With DFT (r2SCAN), we obtain for Ba₂Be₄Al₂O₉ (P3) a ρ of 4.53 g/cc, a formation energy with respect to competing phases of 78 meV/atom and a cohesive energy of 6.09 eV atom⁻¹.
Calculations on HfNiSi₃ (Cmmm) with DFT (r2SCAN) yield a ρ of 7.27 g/cc, a formation energy with respect to competing phases of 31 meV/atom, a cohesive energy of 5.54 eV atom⁻¹ and a DOS at the Fermi level of 0.18 per eV per atom.
With DFT (r2SCAN), we obtain for MgBeTe₂ (I4̄2d) a ρ of 4.32 g/cc, a formation energy with respect to competing phases of 39 meV/atom and a cohesive energy of 3.24 eV atom⁻¹.
Calculations on double perovskite Sr₂CrTaO₆ with r2SCAN+U yield a ρ of 6.81 g/cc.
With DFT-PBE, we obtain for Rb₃Mo₂Cl₉ (R3m) a ρ of 3.00 g/cc and a cohesive energy of 3.39 eV atom⁻¹.
With DFT-PBEsol, we obtain for ScZrN2 (P4/mmm) a ρ of 5.96 g/cc and a DOS at the Fermi level of 0.22 per eV per atom.
With DFT-PBE, we obtain for TlHg4F5 (Cm) a ρ of 8.40 g/cc, a formation energy with respect to competing phases of 44 meV/atom and a cohesive energy of 2.12 eV atom⁻¹.
With r2SCAN+rVV10, we obtain for Ba₃W₂O₉ (R3̄c) a ρ of 7.51 g/cc and a cohesive energy of 6.49 eV atom⁻¹.
With DFT-PBEsol, we obtain for Sc₃Co (Cmcm) a ρ of 4.13 g/cc and a DOS at the Fermi level of 1.30 per eV per atom.
With DFT-PBE, we obtain for La2Co2Ni5B6 (C2/m) a ρ of 7.10 g/cc, a formation energy with respect to competing phases of 78 meV/atom, a cohesive energy of 5.70 eV atom⁻¹ and a DOS at the Fermi level of 0.65 per eV per atom.
Calculations on RaB₃O₅Cl (P4̄2₁m) with DFT (r2SCAN) yield a ρ of 4.29 g/cc, a formation energy with respect to competing phases of 86 meV/atom and a cohesive energy of 6.21 eV atom⁻¹.
Calculations on Mg₂Ti₂NbN₅ (I4₁/a) (without spin polarization) with DFT (r2SCAN) yield a ρ of 5.14 g/cc, a cohesive energy of 5.83 eV atom⁻¹ and a DOS at the Fermi level of 0.30 per eV per atom.
Calculations on CaHg₆F₈ (R3̄m) with r2SCAN+rVV10 yield a ρ of 8.30 g/cc, a formation energy with respect to competing phases of 71 meV/atom and a cohesive energy of 2.81 eV atom⁻¹.
With DFT (r2SCAN), we obtain for NaTlF2 (Pbcm) a ρ of 6.26 g/cc, a formation energy with respect to competing phases of 70 meV/atom and a cohesive energy of 3.58 eV atom⁻¹.
With DFT (r2SCAN), we obtain for Tb₃NiAl₅ (P6̄2m) a ρ of 6.02 g/cc, a formation energy with respect to competing phases of 81 meV/atom and a DOS at the Fermi level of 0.62 per eV per atom.
With r2SCAN+U, we obtain for Li₃MnO₂F₂ (Cmmm) a ρ of 3.47 g/cc and a formation energy with respect to competing phases of 34 meV/atom.
When KSbF6 (cubic, Ia-3) is measured, the density is 3.457 g/cm³. With DFT (r2SCAN), we obtain for potassium hexafluoroantimonate(V) (Fm3̄m) a ρ of 2.46 g/cc, a formation energy with respect to competing phases of 19 meV/atom and a cohesive energy of 3.84 eV atom⁻¹.
When Fe2O3 (α (hematite), R-3c) is measured, the density is 5.26 g/cm³. Calculations on iron(III) oxide (Cmc2₁) with PBE+U yield a ρ of 3.22 g/cc.
Calculations on Li₂Gd (Fd3̄m) with DFT-PBE yield a ρ of 3.91 g/cc, a formation energy with respect to competing phases of 89 meV/atom, a cohesive energy of 2.21 eV atom⁻¹ and a DOS at the Fermi level of 1.19 per eV per atom.
With r2SCAN+D4, we obtain for IrSe₂Br (Pca2₁) a ρ of 8.14 g/cc.
Calculations on Fe₂O₂BrF (P2₁/m) with r2SCAN+rVV10 yield a ρ of 4.41 g/cc, a formation energy with respect to competing phases of 51 meV/atom and a cohesive energy of 4.64 eV atom⁻¹.
Calculations on RbTiCl₃ (P6₃/mmc) with r2SCAN+rVV10 yield a ρ of 3.13 g/cc, a formation energy with respect to competing phases of -36 meV/atom and a cohesive energy of 4.03 eV atom⁻¹.
Calculations on GdAuGa (Imm2) with DFT (r2SCAN) yield a ρ of 11.15 g/cc, a formation energy with respect to competing phases of -72 meV/atom, a cohesive energy of 4.30 eV atom⁻¹ and a DOS at the Fermi level of 0.34 per eV per atom.
With r2SCAN+D4, we obtain for Ti3Te4 (P-3m1) a ρ of 6.16 g/cc, a formation energy with respect to competing phases of 82 meV/atom and a DOS at the Fermi level of 0.56 per eV per atom.